At the at 0 K, r2SCAN level, triclinic NaNbSi2O7·3H2O (P1) shows a maximum clamped Pockels coefficient r^S of 15.07 pm/V, a maximum n³r (clamped) of 82.4 pm/V and a best-direction ratio of clamped n³r to the dielectric constant along the field of 8.17 pm/V.
According to r2SCAN+rVV10, tetragonal Mn2KAsSe (I4mm) has a V/N of 23.6 A^3/atom.
At the r²SCAN level, tetragonal NbTi2Si (I-4) shows a degree of current spin polarization (negative when minority-spin dominated) of 0.0 %, a minimum directional plasma frequency of 1.13 eV, a ħω_p (largest principal component) of 1.36 eV, a resistivity–mean free path product of 50.2 10⁻¹⁶ Ω m², a ρλ along the best axis of 38.6 10⁻¹⁶ Ω m² and a (ρλ)_max (worst axis) of 59.0 10⁻¹⁶ Ω m².
According to r²SCAN, tetragonal NiCaNa3Ge (P4/nmm) has a photon-energy span of the optically clear window above the lowest-lying plasmon mode of 0.00 eV, a width of the photon-energy interval showing hyperbolic behaviour of 0.00 eV, a C* of 12, a L* colour parameter of 85, an a* (+ red, − green) of 3 and a b* color value (+ yellow, − blue) of 12.
According to phonons alone in PBEsol, at 300 K, Sr2Pt2Be (Immm) has an electron MFP at 300 K of 10.2 nm.
According to r²SCAN, tetragonal Rh2NaH2 (I4/mmm) has a V/N of 10.6 A^3/atom.
According to r²SCAN, rhombohedral PaAgO3 (R-3c) has a static relative permittivity of 20.5.
At the r²SCAN level, LiCaCl3 (C2/c) shows a mass per unit volume of 2.03 g/cc, a formation energy ΔE_cp relative to the most competing phases of 21 meV atom⁻¹ and an energy of cohesion of 3.96 eV per atom.
According to r²SCAN, cubic Sm2Pb2O7 (Fd-3m) has a bulk elastic modulus of 157 GPa.
According to r2SCAN+rVV10, tetragonal ZnGeTe5 (I-4) has a mass per unit volume of 5.91 g/cc, a formation energy ΔE_cp relative to the most competing phases of 12 meV atom⁻¹ and an energy of cohesion of 2.76 eV per atom.
At the r²SCAN level, tetragonal Co2LuSi2 (I4/mmm) shows a mass per unit volume of 8.34 g/cc, a formation energy ΔE_cp relative to the most competing phases of -92 meV atom⁻¹, an energy of cohesion of 5.37 eV per atom and a N(E_F) of 0.39 per eV per atom.
At the r2SCAN+rVV10 level, monoclinic BaSe2H2 (C2/c) shows a formation energy per atom of -0.90 eV per atom.